DFT results

Calculations on BaNiS$_{2}$(100) in P4/nmm, tetragonal (t$_{film}$ = 4.3 Å) with PBE yield a work function Φ of 3.92 eV.
With r2SCAN, we obtain for the (11-20) surface of SrZn2AsSb in P3m1 (8.7 Å film) (remark: doubtful: it includes the strain energy of another functional's geometry) a γ$_{surf}$ of 0.51 J/m^2.
Calculations on a sheet of Sn2Ge2SSe3 in Pm (2 layers) with LDA yield an orientationally averaged effective hole mass (harmonic average) of 0.284 m_e.
With LAK, we obtain for a neutral copper interstitial in HfGeZrTiO$_{8}$ in C2, monoclinic (24-site supercell) a net magnetic moment of the simulation cell (spin only) of 1 μB and a largest local spin magnetic moment μ$_{spin}$ of 0.809 μB.
With PBEsol, we obtain for a neutral silicon-on-germanium antisite (site 2 of 2) in GeSi$_{2}$N$_{4}$ in Pm, monoclinic (28-site supercell) an average nearest-neighbor outward relaxation at the defect site of -0.073 Å and a largest displacement of a host atom of 0.081 Å.
With PBEsol, we obtain for molybdenum incorporated on the tantalum sublattice (site 1 of 2) in LiAgTa$_{2}$O$_{6}$ in R3, rhombohedral (substitution level 1/8) (remark: doubtful) a net magnetic moment of the simulation cell (spin only) of 0.333 μB and a largest local spin magnetic moment μ$_{spin}$ of 0.137 μB.
Calculations on a neutral Ge-on-Pd antisite (site 5 of 5) in PtPd5GeSi2 in P1 (27-atom cell, from the pure elements) with PBEsol yield a ΔE$_{f}$ of 1.90 eV.
Calculations on LiC(010) in Immm, orthorhombic (t$_{film}$ = 7.2 Å) with HSE06@PBE yield a theoretical direct band gap of 4.042 eV.